| Compound | Symmetry | System | Theory | Remark | Result |
|---|---|---|---|---|---|
| IrO2 | - | sheet, +1% biaxial strain in its plane | DFT-r2SCAN | - | D(E) averaged from about 0.2 eV below to about 0.2 eV above EF 0.872 states/eV per atom; E_strain 3.867 meV/atom; average in-plane stress (tensile positive) 2.069 N/m |
| B27 titanium monosilicide | - | under uniaxial strain of +0.8% in the [001] direction | vdW-DF-C09 | - | D(E) averaged from about 0.2 eV below to about 0.2 eV above EF 0.300 states/eV per atom |
| AgIn | P-6m2 | under biaxial strain of +1.5% in the (0001) plane | DFT-PBE | - | D(E) averaged from about 0.2 eV below to about 0.2 eV above EF 0.295 states/eV per atom; mean Fermi velocity ⟨vF⟩ 11.37 10⁵ m/s; average in-plane stress (tensile positive) 0.955 GPa |
| GdCoAgB2 | I-4m2 | pressure: 16 GPa | DFT-PBEsol | - | D(E) averaged from about 0.2 eV below to about 0.2 eV above EF 0.747 states/eV per atom; degree of spin polarisation around EF -10.51 %; highest spin moment of any atom 6.794 μB |
| TiVCN | P3m1 | keeping the TiNbCN lattice | TPSS | - | D(E) averaged from about 0.2 eV below to about 0.2 eV above EF 0.701 states/eV per atom; mean Fermi velocity ⟨vF⟩ 2.207 10⁵ m/s; degree of spin polarisation around EF 14.91 %; highest spin moment of any atom 0.587 μB |
| Mo2TiSe6 | P-3m1 | - | DFT (LDA) | - | D(E) averaged from about 0.2 eV below to about 0.2 eV above EF 0.429 states/eV per atom |
| MoVN2 | P4/mmm | pressure: 20 GPa | PW91 | doubtful | D(E) averaged from about 0.2 eV below to about 0.2 eV above EF 0.693 states/eV per atom |
| ordered PtIrSi0.5Ge1.5 | Pm | keeping the Pt2Ni2SiGe3 lattice | DFT (LDA) | - | D(E) averaged from about 0.2 eV below to about 0.2 eV above EF 0.148 states/eV per atom |
| MnPtNiGa | F-43m | - | DFT-r2SCAN | - | D(E) averaged from about 0.2 eV below to about 0.2 eV above EF 0.629 states/eV per atom; mean Fermi velocity ⟨vF⟩ 4.911 10⁵ m/s; degree of spin polarisation around EF -44.80 %; highest spin moment of any atom 3.927 μB |
| LaPdRuSn2 | I-4m2 | under uniaxial strain of +1.6% in the [001] direction | DFT-PBE | - | D(E) averaged from about 0.2 eV below to about 0.2 eV above EF 0.673 states/eV per atom; E_strain 0.707 meV/atom; uniaxial tensile stress (negative in compression) 1.034 GPa |
| fcc titanium | - | under biaxial strain of +1.5% in the (110) plane | LAK | - | D(E) averaged from about 0.2 eV below to about 0.2 eV above EF 1.437 states/eV per atom; mean Fermi velocity ⟨vF⟩ 3.480 10⁵ m/s |
| PtNi2 | I4/mmm | under uniaxial strain of +1.6% in the [110] direction | DFT (LDA) | - | D(E) averaged from about 0.2 eV below to about 0.2 eV above EF 1.720 states/eV per atom; mean Fermi velocity ⟨vF⟩ 2.680 10⁵ m/s; degree of spin polarisation around EF -65.95 %; highest spin moment of any atom 0.703 μB |
| Ba3P | P63/mcm | - | r2SCAN+SOC | - | D(E) averaged from about 0.2 eV below to about 0.2 eV above EF 0.927 states/eV per atom |
| AgZn | R-3m | - | DFT-PBEsol | - | D(E) averaged from about 0.2 eV below to about 0.2 eV above EF 0.281 states/eV per atom; E − E(P4/mmm) 17.89 meV/atom |
| CuAuO2 | R-3m | pressure: 6 GPa | DFT-PBEsol | - | D(E) averaged from about 0.2 eV below to about 0.2 eV above EF 0.891 states/eV per atom; mean Fermi velocity ⟨vF⟩ 2.761 10⁵ m/s |
| AgInSn | Cm | - | r2SCAN+rVV10 | doubtful | D(E) averaged from about 0.2 eV below to about 0.2 eV above EF 0.327 states/eV per atom |
| Be5Zr | P6/mmm | - | DFT-r2SCAN | - | D(E) averaged from about 0.2 eV below to about 0.2 eV above EF 0.233 states/eV per atom |
| CoNiGeSi | Pmm2 | uniaxial ε_[001] = +2.4%, ε⊥ = 0 | DFT-PBEsol | - | D(E) averaged from about 0.2 eV below to about 0.2 eV above EF 0.531 states/eV per atom; mean Fermi velocity ⟨vF⟩ 3.103 10⁵ m/s; E_strain 7.488 meV/atom; uniaxial tensile stress (negative in compression) 7.993 GPa |
| RhPd2 | C2/m | under uniaxial strain of -0.75% in the [100] direction | DFT-PBE | - | D(E) averaged from about 0.2 eV below to about 0.2 eV above EF 2.017 states/eV per atom; E_strain 0.432 meV/atom; uniaxial tensile stress (negative in compression) -1.492 GPa |
| SnCdS2 | P4mm | - | LDA (VWN) | doubtful | D(E) averaged from about 0.2 eV below to about 0.2 eV above EF 0.148 states/eV per atom |
| tin | P63/mmc | - | TPSS | - | D(E) averaged from about 0.2 eV below to about 0.2 eV above EF 0.046 states/eV per atom |
| PtCo3Si4 | R3 | - | RPBE | - | D(E) averaged from about 0.2 eV below to about 0.2 eV above EF 0.431 states/eV per atom |
| TiMoRu2 | P4/mmm | +1% uniaxial strain along [001] | DFT-PBE | - | D(E) averaged from about 0.2 eV below to about 0.2 eV above EF 0.780 states/eV per atom; mean Fermi velocity ⟨vF⟩ 4.309 10⁵ m/s; uniaxial tensile stress (negative in compression) 1.948 GPa |
| TaMoW2 | Pmmm | keeping the TaNbW2 lattice | DFT-PBEsol | - | D(E) averaged from about 0.2 eV below to about 0.2 eV above EF 0.411 states/eV per atom; mean Fermi velocity ⟨vF⟩ 7.407 10⁵ m/s |